Calculated properties

| Formula | Functional | Remark | Thickness added by the inserted layer [Å] | per-cation energy referenced to the corresponding crystalline oxide [eV] |
|---|---|---|---|---|
| (Ra,Po)Ox-inserted amorphous SiO2/HfO2 (inserted cations: 75% Ra, 25% Po) | r2SCAN | a learned potential made the glass | 3.54 | -1.12 |
| a-SiO2/a-HfO2 interface with YO_x interlayer | r2SCAN | a learned potential made the glass | 2.57 | -0.048 |
| (Al,Ba)Ox-inserted amorphous SiO2/HfO2 (inserted cations: 75% Al, 25% Ba) | r2SCAN | a learned potential made the glass | 2.22 | -0.260 |
| amorphous SiO2/HfO2 with an oxide layer of 50% Nb and 50% Y | r2SCAN | a learned potential made the glass | 2.93 | -0.154 |
| (Ga,Po)Ox-inserted amorphous SiO2/HfO2 (inserted cations: 75% Ga, 25% Po) | r2SCAN | a learned potential made the glass | 2.32 | 0.197 |
| a-SiO2/a-HfO2 interface with UO_x interlayer | r2SCAN | a learned potential made the glass | 4.17 | 0.264 |